We ran PET-OMAD-S (machine-learned potential) on Hf4SiC2P (space group No. 187) and found that its softest optical mode frequency at q = 0 (negative if unstable) is 76.50 cm-1. We ran r2SCAN+D3(BJ)-ATM on zirconium(IV) molybdate (space group No. 31) and found that its softest optical mode frequency at q = 0 (negative if unstable) is 26.66 cm-1, its average ε_∞ is 3.474 and its static refractive index n(0) averaged over directions is 1.864. We ran HSE06 hybrid DFT on CdSiP2 (space group I-42d) (+1.5% uniaxial strain along [100]) and found that its softest optical mode frequency at q = 0 (negative if unstable) is 70.69 cm-1. We ran r2SCAN meta-GGA on Ga3In3Sc2N8 (space group No. 156) and found that its softest optical mode frequency at q = 0 (negative if unstable) is 42.67 cm-1.